DFT results

Q: What does r²SCAN give for Ti/θ-CuAl2(110) (Al termination, 1 adatom/cell) (cut with its top layer 1.35 Å above the next (Al) layer, termination variant 1, 163 Å² surface cell) (remark: not checked against measurements)?
A: The fraction of reflected electrons with conserved in-plane wavevector is 0.69 and the electron interband reflection coefficient is 0.29.

Task: estimate the r²SCAN result for fcc Rh(111) under a thin melt-quenched Al2O3 layer (layer of 50 atoms per nm², mean of 2 samples, 100 Å² surface cell) (remark: not checked against measurements; a learned potential made the layer).
Answer: fraction of reflected electrons with conserved in-plane wavevector 0.40 and electron interband reflection coefficient 0.50

Q: What does r²SCAN give for (110) surface of CsCl-type RhAl after random deposition of 15.9 O atoms per nm² and annealing (2 structures sampled and averaged, surface repeat unit of 100 Å²) (remark: not checked against measurements; a wider cell would probably scatter more)?
A: The fraction of reflected electrons with conserved in-plane wavevector is 0.67 and the electron interband reflection coefficient is 0.20.

Q: What does r²SCAN give for hcp Ru(0001) surface with a single F adatom per surface supercell (surface area per cell: 101 Å²) (remark: not checked against measurements)?
A: The fraction of reflected electrons with conserved in-plane wavevector is 0.90 and the electron interband reflection coefficient is 0.18.

Q: What does r²SCAN give for D019 Al3Y(0001) with one adsorbed F atom per cell (surface area per cell: 137 Å²) (remark: not checked against measurements; includes a change of the whole surface's reconstruction)?
A: The fraction of reflected electrons with conserved in-plane wavevector is 0.46 and the electron interband reflection coefficient is 0.41.

Q: What does r²SCAN give for thin melt-quenched SiC film on fcc Cu(100) (film areal density 45×10¹⁴ cm⁻², averaged over 2 structural models, A = 102 Å²) (remark: not checked against measurements; a learned potential made the layer)?
A: The fraction of reflected electrons with conserved in-plane wavevector is 0.17 and the electron interband reflection coefficient is 0.00.

Task: estimate the r²SCAN result for fcc Cu(111) with one adsorbed Cu atom per cell (surface area per cell: 89 Å²) (remark: not checked against measurements).
Answer: fraction of reflected electrons with conserved in-plane wavevector 0.85 and electron interband reflection coefficient 0.00

Task: estimate the r²SCAN result for C54 TiSi2(001) under a thin melt-quenched Al2O3 layer (layer of 51 atoms per nm², mean of 2 samples, 157 Å² surface cell, with a the shortest axis and c the longest) (remark: not checked against measurements; a learned potential made the layer; the bare face reconstructs in this cell).
Answer: fraction of reflected electrons with conserved in-plane wavevector 0.53 and electron interband reflection coefficient 0.38

Task: estimate the r²SCAN result for Al-terminated L12 Al3Sc(100) with a flat, clean surface (surface area per cell: 134 Å²) (remark: not checked against measurements).
Answer: fraction of reflected electrons with conserved in-plane wavevector 1 and electron interband reflection coefficient 0.04

Q: What does r²SCAN give for thin melt-quenched Al2O3 film on fcc Cu(110) (film areal density 51×10¹⁴ cm⁻², averaged over 2 structural models, A = 108 Å²) (remark: not checked against measurements; a learned potential made the layer)?
A: The fraction of reflected electrons with conserved in-plane wavevector is 0.46 and the electron interband reflection coefficient is 0.00.

Task: estimate the r²SCAN result for Mo3Si(100) (A15 structure, Mo/Si-terminated) with 1 Cl_ads per cell (surface area per cell: 95 Å²) (remark: not checked against measurements).
Answer: fraction of reflected electrons with conserved in-plane wavevector 0.79 and electron interband reflection coefficient 0.42

Q: What does r²SCAN give for Si-terminated fluorite NiSi2(111) with one adsorbed Si atom per cell (termination with the outermost layer 0.78 Å above the (Ni) layer beneath it, 151 Å² surface supercell) (remark: not checked against measurements)?
A: The fraction of reflected electrons with conserved in-plane wavevector is 0.67 and the electron interband reflection coefficient is 0.34.

Q: What does r²SCAN give for a fluorite AuAl2(110) slab carrying one H adatom per surface supercell (surface area per cell: 153 Å²) (remark: not checked against measurements; the bare face reconstructs in this cell)?
A: The fraction of reflected electrons with conserved in-plane wavevector is 0.81 and the electron interband reflection coefficient is 0.21.

Q: What does r²SCAN give for face-centered cubic Ir(111) with randomly deposited, annealed O at an areal density of 7.8 atoms/nm² (2 structures sampled and averaged, surface repeat unit of 102 Å²) (remark: not checked against measurements)?
A: The fraction of reflected electrons with conserved in-plane wavevector is 0.15 and the electron interband reflection coefficient is 0.52.

Task: estimate the r²SCAN result for fcc Al(100) slab with one C adsorbate atom per surface supercell (surface area per cell: 128 Å²) (remark: not checked against measurements).
Answer: fraction of reflected electrons with conserved in-plane wavevector 0.59 and electron interband reflection coefficient 0.05

Task: estimate the r²SCAN result for P-3m1 Pt2Al3(01-12) roughened by a half-monolayer strip of its own atoms between two straight steps (steps spaced roughly 17.9 Å apart, supercell area A = 151 Å²) (remark: not checked against measurements).
Answer: fraction of reflected electrons with conserved in-plane wavevector 0.37 and electron interband reflection coefficient 0.43

Q: What does r²SCAN give for thin melt-quenched SiC film on fcc Al(111) (film areal density 43×10¹⁴ cm⁻², averaged over 2 structural models, A = 111 Å²) (remark: not checked against measurements; a learned potential made the layer)?
A: The fraction of reflected electrons with conserved in-plane wavevector is 0.15 and the electron interband reflection coefficient is 0.12.

Q: What does r²SCAN give for Al-terminated CsCl-type RuAl(100) with one adsorbed Cl atom per cell (142 Å² surface cell) (remark: not checked against measurements; a wider cell would probably scatter more)?
A: The fraction of reflected electrons with conserved in-plane wavevector is 0.99 and the electron interband reflection coefficient is 0.03.

Q: What does r²SCAN give for fcc Rh(111) under a thin melt-quenched TaN layer (layer of 44 atoms per nm², mean of 2 samples, 100 Å² surface cell) (remark: not checked against measurements; a learned potential made the layer)?
A: The fraction of reflected electrons with conserved in-plane wavevector is 0.38 and the electron interband reflection coefficient is 0.47.

Q: What does r²SCAN give for Al-terminated θ-CuAl2(110) under a thin melt-quenched TaN layer (layer of 44 atoms per nm², mean of 2 samples, cut with its top layer 1.35 Å above the next (Al) layer, termination variant 1, 163 Å² surface cell) (remark: not checked against measurements; a learned potential made the layer)?
A: The fraction of reflected electrons with conserved in-plane wavevector is 0.31 and the electron interband reflection coefficient is 0.46.

Q: What does r²SCAN give for an L1_2-type Al3Lu(111) slab with one C atom adsorbed in each surface supercell (surface area per cell: 120 Å²) (remark: not checked against measurements)?
A: The fraction of reflected electrons with conserved in-plane wavevector is 0.57 and the electron interband reflection coefficient is 0.29.

Q: What does r²SCAN give for Si-terminated fluorite NiSi2(111) under a monolayer of hexagonal BN (cut with its top layer 0.78 Å above the next (Ni) layer, 151 Å² surface cell) (remark: not checked against measurements)?
A: The fraction of reflected electrons with conserved in-plane wavevector is 1 and the electron interband reflection coefficient is 0.23.

Q: What does r²SCAN give for Si-terminated fluorite CoSi2(100) roughened by a half-monolayer strip of its own atoms between two straight steps (steps about 15.0 Å apart, 113 Å² surface cell) (remark: not checked against measurements; the bare face reconstructs in this cell)?
A: The fraction of reflected electrons with conserved in-plane wavevector is 0.29 and the electron interband reflection coefficient is 0.42.

Task: estimate the r²SCAN result for bcc Mo(100) roughened by 0.5 monolayer of its own atoms on random lattice sites and then under a thin melt-quenched MoO3 layer (film areal density 43×10¹⁴ cm⁻², averaged over 2 structural models, A = 159 Å²) (remark: not checked against measurements; a learned potential made the layer; the bare face reconstructs in this cell; a lower electronic state was found but not used).
Answer: fraction of reflected electrons with conserved in-plane wavevector 0.43 and electron interband reflection coefficient 0.38